DFT results

1. antifluorite Rh2P(100)/monoclinic HfTe3(001): r2SCAN+rVV10 work of separation (WoS) 2.27 J m-2, shortest film–substrate distance 2.55 Å, contact potential difference Φ(film) − Φ(substrate) -0.33 eV
2. Co(0001) on Ta2O5(111) (B-type pentoxide structure): r2SCAN+rVV10 (remark: this method failed a lab check: a work of adhesion's change between two substrates) interfacial cleavage energy 1.23 J m-2, interfacial work of adhesion (bounded above by 2γ of the metal) 1.23 J m-2, wetting angle 121 °
3. Ru(0001)/Ta-terminated Ta2N(10−11) (ε-Fe2N type): r2SCAN+rVV10 (remark: this method failed its lab check) interfacial cleavage energy 5.22 J m-2, interfacial work of adhesion (bounded above by 2γ of the metal) 5.22 J m-2, wetting angle 52 °
4. Tl(0001)/W2B(101) (CuAl2 type): r2SCAN+rVV10 interfacial cleavage energy 2.05 J m-2, interfacial work of adhesion (bounded above by 2γ of the metal) 0.94 J m-2, wetting angle 0 °, interface distance d_int 2.17 Å
5. Co(0001) on NbN(001) (rock salt structure): r2SCAN+rVV10 interfacial cleavage energy 2.60 J m-2, interfacial work of adhesion (bounded above by 2γ of the metal) 2.60 J m-2, wetting angle 89 °, interface distance d_int 2.24 Å
6. hexagonal Hf(0001)/trigonal SnSe2(0001): r2SCAN+rVV10 (remark: this method failed a lab check: work of separation) work of separation (WoS) 3.65 J m-2
7. P63/mmc TiSe(10-10) on Pm-3m LaZn(110): r2SCAN+rVV10 work of separation (WoS) 1.47 J m-2, shortest film–substrate distance 2.78 Å, contact potential difference Φ(film) − Φ(substrate) 0.86 eV
8. Pmn21 Cu2MgSiS4(110) on P-4m2 InGaAs2(100) [zincblende (110)]: r2SCAN+rVV10 work of separation (WoS) 0.40 J m-2, shortest film–substrate distance 2.65 Å, interface dipole Δ 0.38 eV
9. monoclinic Bi2In4S9(101)/monoclinic In6S7(101): r2SCAN+rVV10 work of separation (WoS) 0.50 J m-2, shortest film–substrate distance 2.64 Å, interface dipole Δ -0.65 eV
10. orthorhombic AlInN2(010) [wurtzite (10-10)]/monoclinic Ta2O5(100): r2SCAN+rVV10 work of separation (WoS) 1.35 J m-2, shortest film–substrate distance 2.11 Å, interface dipole Δ -1.16 eV
11. orthorhombic SrZrO3(010)/cubic PbS(100): r2SCAN+rVV10 work of separation (WoS) 1.30 J m-2, shortest film–substrate distance 2.68 Å, interface dipole Δ -0.65 eV
12. δ-NbN(100)/cubic SiGe(110): r2SCAN+rVV10 (remark: this method failed a lab check: work of separation) work of separation (WoS) 1.78 J m-2
13. cubic LaRu2(111)/tetragonal MgF2(101): r2SCAN+rVV10 (remark: this method failed a lab check: work of separation) work of separation (WoS) 0.80 J m-2
14. trigonal Ta2C(0001)/hexagonal Be(0001): r2SCAN+rVV10 work of separation (WoS) 4.69 J m-2, shortest film–substrate distance 2.37 Å, contact potential difference Φ(film) − Φ(substrate) -0.38 eV
15. P4/mmm TaRu(111) on P-3m1 Rb2PtC2(10-10): r2SCAN+rVV10 (remark: this method failed a lab check: work of separation) work of separation (WoS) 1.41 J m-2
16. hcp Er(10-10)/hexagonal WC(10-10): r2SCAN+rVV10 work of separation (WoS) 4.13 J m-2, shortest film–substrate distance 2.40 Å, contact potential difference Φ(film) − Φ(substrate) -1.92 eV
17. rhombohedral RbHoO2(0001)/cubic PbS(100): r2SCAN+rVV10 work of separation (WoS) 0.26 J m-2, shortest film–substrate distance 3.72 Å, interface dipole Δ -1.78 eV
18. tetragonal Hf3Ge2(100)/delafossite PtCoO2(0001): r2SCAN+rVV10 work of separation (WoS) 6.23 J m-2, shortest film–substrate distance 2.45 Å, contact potential difference Φ(film) − Φ(substrate) -1.82 eV
19. Au(001) on BaO-ended BaZrO3(001) (cubic perovskite structure): r2SCAN+rVV10 (remark: this method failed a lab check: a work of adhesion's change between two substrates) interfacial cleavage energy 0.90 J m-2, interfacial work of adhesion (bounded above by 2γ of the metal) 0.90 J m-2, wetting angle 111 °
20. P-62m SrP(10-10) on Fd-3m Mg2GeO4(110): r2SCAN+rVV10 work of separation (WoS) 2.58 J m-2, shortest film–substrate distance 2.35 Å, interface dipole Δ -0.87 eV
21. tetragonal Bi2O2Se(103)/cubic AgSbF6(110): r2SCAN+rVV10 work of separation (WoS) 0.51 J m-2, shortest film–substrate distance 2.20 Å, interface dipole Δ -1.91 eV
22. orthorhombic GeSe(001)/cubic GaP(110): r2SCAN+rVV10 work of separation (WoS) 0.62 J m-2, shortest film–substrate distance 2.42 Å, interface dipole Δ -0.62 eV
23. orthorhombic NiSi(011)/orthorhombic Pd3Te2(110): r2SCAN+rVV10 work of separation (WoS) 2.33 J m-2, shortest film–substrate distance 2.31 Å, contact potential difference Φ(film) − Φ(substrate) -0.12 eV
24. hcp Lu(10-11)/cubic NbRuSb(110): r2SCAN+rVV10 (remark: this method failed a lab check: work of separation) work of separation (WoS) 3.27 J m-2
25. rhombohedral AgScO2(0001)/benitoite-type BaTiSi3O9(0001): r2SCAN+rVV10 work of separation (WoS) 1.14 J m-2, shortest film–substrate distance 2.03 Å, interface dipole Δ -1.47 eV
26. Cm B4C(010) on C2/m As2Te3(100): r2SCAN+rVV10 work of separation (WoS) 1.19 J m-2, shortest film–substrate distance 2.04 Å, interface dipole Δ 0.13 eV
27. orthorhombic RbO(001)/tetragonal InGaAs2(100) [zincblende (110)]: r2SCAN+rVV10 work of separation (WoS) 0.41 J m-2, shortest film–substrate distance 3.59 Å, interface dipole Δ -2.91 eV
28. Fddd RuGa2(111) on Ia-3 La2O3(110): r2SCAN+rVV10 work of separation (WoS) 1.34 J m-2, shortest film–substrate distance 1.91 Å, interface dipole Δ 3.09 eV
29. Ni(111)/Si-terminated Mo5Si3(110) (W5Si3 type): r2SCAN+rVV10 (remark: this method failed its lab check) interfacial cleavage energy 4.50 J m-2, interfacial work of adhesion (bounded above by 2γ of the metal) 4.50 J m-2, wetting angle 35 °
30. zircon-type HfSiO4(100)/cubic KMgF3(100): r2SCAN+rVV10 work of separation (WoS) 1.17 J m-2, shortest film–substrate distance 1.92 Å, interface dipole Δ 1.79 eV
31. R-3 TiNb3O6(10-11) on F-43m GaP(110): r2SCAN+rVV10 work of separation (WoS) 0.92 J m-2, shortest film–substrate distance 1.97 Å, interface dipole Δ -0.98 eV
32. bilayer SrBi2O4: r2SCAN+rVV10 reversible work of separation per unit interface area 0.353 J m-2, shear stiffness 18.7 GPa/nm, z_min(upper-layer nuclei) − z_max(lower-layer nuclei) 2.875 Å